r2SCAN meta-GGA gives a two-Si-coordinated N dangling bond with extra F near the interface of Si3N4 and the polar faces of GaN (2.7 Å into amorphous Si3N4 from interface 1 (Ga face, (0001), of GaN)) (remark: one site in one model; the glass itself may hold the carrier; a lower structure may be missing; the passivant doesn't stay bonded at the defect; the defect moves or rebonds away from this site; the same calculation in HSE06 missed its lab check) a thermodynamic charge transition level ε(-1/-2) referenced to the GaN valence band maximum of 1.43 eV. BEEF-vdW on rescaled rev-vdW-DF2 geometries predicts that the Ti5Si3(0001) slab with one In atom substituted at the Ti site 0.2 Å below its Si/Ti-terminated surface (remark: the same calculation in rev-vdW-DF2 missed its lab check on pure metals) has a ΔE_sub (In from InH3(g) − 3/2 H2(g), Ti to Ti(s)) of -1.70 eV and an E_seg (vs. equivalent site 5.1 Å deep, negative when this site is preferred) of -1.63 eV. ωB97M-V/SMD//B3LYP-D4 predicts that In–Sb oxidation by H2O2(aq) in InSb modeled as the In(OH)2(H2O)-SbH2 cluster (1 M etchant, +3 explicit H2O, multi-step oxidation) (remark: this method missed its lab check; probably too high, as this functional overestimates saddles with a long O-O bond; the metal has fewer neighbors than in many solids, so may react far more easily than its film; the metal may hold too few waters; ωB97M-V's barriers on metals are below measured ones) has a Gibbs free energy barrier at 25 °C (largest rise from the reactants or any preceding minimum) of 106.3 kJ/mol and a decadic logarithm of the Eyring–Polanyi rate per bond in s⁻¹ at 25 °C with etchant at 1 mol dm⁻³ of -5.8. HSE06-D3(BJ)//r2SCAN+rVV10 gives the reaction CH3(g) + H* → CH4(g) (abstraction by a radical) at a surface Ge atom next to Ge on hydrogen-terminated Si(001)-2×1 surface (slab area 2.36 nm² per cell) (remark: its k-points omit Γ, so the gap may be too wide) a vacuum-aligned lowest empty level of the slab after reaction and purge of any gaseous product of -3.92 eV. r2SCAN meta-GGA gives an H atom (neighbours In at 1.87 Å (which has 5 O), In at 1.96 Å (6 O); nearest O at 2.39 and 2.44 Å) at an O vacancy with one H 2.5 Å away (charge 0; as H on metal; the missing O was bonded to 1 In and 3 Ga; the metals nearest to the vacant site are Ga at 1.8 Å, Ga at 2.0 Å, Ga at 2.3 Å, In at 2.6 Å and Ga at 3.2 Å) in indium gallium oxide (amorphous, 1 In per 2 Ga) (remark: a learned potential made the glass; this form is never the stable one in HSE06) a s-channel spin population in the atom's projector augmented-wave sphere of 0.013 electrons. HSE06-D3(BJ)//r2SCAN+rVV10 predicts that the reaction SiH2Cl2(g) + H* → SiH2Cl* + HCl(g) (exchange with a surface group; the molecule's Si atom gives one of its own H atoms to the leaving group, and takes the surface's) at a surface Al atom on H-covered AlN(0001) surface (θ(H) = 3/4 of atop sites, 1.00 nm² surface cell) (remark: its k-points omit Γ, so the gap may be too wide) has a calculated gap between the highest occupied and lowest unoccupied levels of the unreacted thin slab (surface states included) of 4.84 eV, a vacuum-aligned highest occupied eigenvalue of the initial slab of -8.65 eV and a vacuum-referenced LUMO level of the slab prior to the reaction of -3.81 eV. r2SCAN-D4/SMD//B3LYP-D4 with no outer waters gives the aqueous conversion of [Ti(C6H4O2)2(OH)2]²⁻ (distorted octahedral, singlet, ligand bound by 4 phenolic O) to [Ti(C6H4O2)(C6H5O2)(OH)3]²⁻ (octahedral, singlet, ligand bound by 3 phenolic O, protonated at phenolic O) (balanced by liquid water; ligand, in any protonation state: catecholate) (remark: not checked against measurements) a ΔG° at 25 °C of 30.5 kJ/mol. PBEsol on rescaled r2SCAN geometries predicts that an additional O atom in a-Mo36Si18N46 (not ZPE-corrected, mean across cells) (remark: not checked against measurements; the glass itself settled at a saddle, which makes this unsure; for H in metallic glasses such barriers are mostly above the measured ones; a learned potential made the glass) has a per-atom permeation barrier with respect to gaseous triplet O2 of -0.30 eV. LAK on r2SCAN geometries gives an In atom (bonded to 5 O; to 6 O without the defect; 2.49 Å from the defect) at an O vacancy (charge +2; the missing O was bonded to 4 In; nearest metals In at 2.2 Å, In at 2.5 Å, In at 2.5 Å, In at 2.6 Å and In at 3.1 Å) in amorphous mixed oxide of indium, gallium and zinc in the atomic proportions 4:1:1 (remark: such values missed their lab check, which had only other elements; a learned potential made the glass) a C_Q (e²qQ/h) of ¹¹⁵In of -260 MHz. HSE06 on r2SCAN geometries gives a Zn atom (bonded to 4 O; 3.49 Å from the defect) at an O vacancy holding one H (charge -1; as H on metal; the missing O was bonded to 2 Ga and 1 Zn; nearest metals Ga at 1.2 Å, Ga at 1.7 Å, Zn at 2.7 Å, Ga at 3.5 Å and Zn at 3.6 Å) in gallium zinc oxide (amorphous, 1 Ga per 1 Zn) (remark: such values missed their lab check; a learned potential made the glass; metals trap two of the electrons) a ⁶⁷Zn quadrupole coupling constant (C_Q) of 18.0 MHz. RPBE on r2SCAN geometries predicts that dissolved Pd in RhSi (space group Pnma) (rich limits set by the pure elements or spontaneous vacancies, ignoring other compounds) (remark: not checked against measurements) has an equilibrium activation energy for diffusion by the interstitial mechanism, relative to its most stable site (Rh-rich limit) of 2.75 eV and an equilibrium activation energy for diffusion by the interstitial mechanism, relative to its most stable site (Si-rich limit) of 4.33 eV. HSE06 hybrid DFT predicts that an ordinary Ge-Ge bond near the interface between GeO2 and Ge(001) (model 2) (0.0 Å into the Ge from interface 1, total charge +1, reaction: Ge-H-Ge → Ge-Ge + H on a nearby anion) (remark: one path at one site in one model; not checked against measurements) has an activation energy of the forward reaction of 1.37 eV. LAK on r2SCAN geometries predicts that an O atom (bonded to 1 In and 2 Ga; 2.98 Å from the defect) at an O vacancy holding one H (charge +1; as H on metal; the missing O was bonded to 1 In and 2 Ga; nearest metals Ga at 1.6 Å, In at 2.3 Å, Ga at 2.7 Å, Ga at 2.9 Å and Ga at 3.2 Å) in amorphous In-Ga oxide (In:Ga = 1:5) (remark: such values missed their lab check; a learned potential made the glass; includes a lasting rearrangement of the glass) has a ¹⁷O quadrupole coupling C_Q (eQV_zz/h) of 6.10 MHz. DFT (PBEsol) gives MoCo2B4 (space group Immm) (remark: not checked against measurements) a λ_e-ph of 0.172, a transport e-ph coupling strength in the a direction, λ_tr,a of 0.160, a b-axis transport EPC constant of 0.198, a c-axis transport electron–phonon coupling constant of 0.168 and an ω_log of 35.2 meV. r2SCAN-D4/SMD//B3LYP-D4 gives Al–O bond cleavage in AlF2(H2O)-OAl(OH)2(H2O) (a cluster model of Al2O3) by HF in aqueous solution (3 added explicit waters, c(etchant) = 1 mol/L, via initial addition of the new group to the metal) (remark: this method missed its lab check; includes the metal's uptake of water; the metal may hold too few waters; forms with a further bridge, which can be much lower, were left out) a relative Gibbs energy of the pre-reactive complex (25 °C, separated reactants as zero) of -44.0 kJ/mol, a Gibbs energy of activation Δ‡G for TS1 measured from the isolated reactants (formation of the Al-F bond, 25 °C) of -13.8 kJ/mol, a ΔG of the intermediate vs. separated reactants (bond intact, new ligand other than H2O on the metal, 25 °C) of -62.4 kJ/mol and a Gibbs free energy of TS2 (Al–O bond cleavage) relative to the separated reactants at 25 °C of -22.7 kJ/mol. r2SCAN meta-GGA predicts that interstitial hydrogen near the interface between HfSiO4 and Si(001) (0.1 Å into the Si from interface 2, the lower (001) face of Si against HfSiO4, bonded to 1 O at charge +1, bonded to 1 Si at charge -1) (remark: one site in one model; its rebonding leaves an atom further out short of a bond; the same calculation in HSE06 missed its lab check) has an effective correlation energy U for defect charge q = 0 of -0.31 eV.